DFT results

When the (10-11) surface of GaSiO3 in P-31m (10.1 Å film) is calculated with HSE06, the computed smallest direct gap is 4.765 eV. We ran HISS on a (10-10) slab of SrAgCu₂Sb₂ in No. 164 (11.4 Å thin film) (remark: doubtful: it includes the strain energy of another functional's geometry) and found that its surface energy is 0.75 J/m². We ran GW (G₀W₀@r2SCAN) on neutral Al_Cr (site 2 of 2) in ScCr₂AlS₆ in No. 146 (supercell size: 30 atoms) and found that its computed widest gap near the Fermi level is 2.201 eV and its computed gap between filled and empty levels is 2.201 eV. We ran SCAN+rVV10 on Cl_S in Sc₅Sb₃S in No. 162 (substituted fraction x = 1/6) and found that its density of states within about 0.4 eV of the Fermi level is 0.665 states/eV per atom. When Si_N (next to 2 C) in FeC₆N₆H₈O₂ in No. 12 (substituted fraction x = 1/12) is calculated with HISS (remark: doubtful), the computed widest gap near the Fermi level is 2.116 eV. We ran r2SCAN on a (001) slab of CoNiSi₂ in No. 4 (8.8 Å thin film) and found that its density of states within about 0.2 eV of the Fermi level is 0.476 states/eV per atom. We ran HSE06 on a neutral Zr vacancy (site 3 of 3) in Zr5TiZn6 in Cmmm (36-atom cell) and found that its density of states within about 0.4 eV of the Fermi level is 0.498 states/eV per atom. We ran HSE06 on WCoNi in No. 5 and found that its computed band gap is 0.00 eV. We ran rMS-RPBEl on Sb_Sn in Al₂SnO₅ in No. 63 (substituted fraction x = 1/6) and found that its computed widest gap near the Fermi level is 2.677 eV and its computed gap between filled and empty levels is 0.094 eV. When InGa₂Te₂Se in No. 8 is calculated with optB88-vdW, the computed band gap is 0.96 eV. When Mn substituting for V (6-fold site) in NbV2 in P63/mmc (1 in 24) is calculated with r2SCAN, the lattice constant a is 5.096 Å, the lattice constant c is 8.000 Å, the mean distance from the doped site to its 6 nearest neighbours is 2.443 Å and the change in volume per atom is -0.494 %. When Y₃NiIn₃Sn₂ in No. 189 is calculated with SevenNet-0 (machine-learned potential), the volume is 24.3 Å³ per atom. We ran PET-OMAD-S (machine-learned potential) on Pd₈AuSn₂ in No. 12 and found that its bulk modulus is 163 GPa. We ran r2SCAN on a (001) slab of Ba₂NiO₄ in No. 139 (12.9 Å thin film) and found that its work function is 3.14 eV. We ran PET-MAD-S 1.6 (machine-learned potential) on ScPtIn2 in Cmcm and found that its lowest optical phonon at the zone centre (negative if imaginary) is 65.59 cm⁻¹. When the (010) surface of VO2 in P-1 (10.0 Å film) is calculated with HSE06, the magnetic moment is 0.33 μB per atom.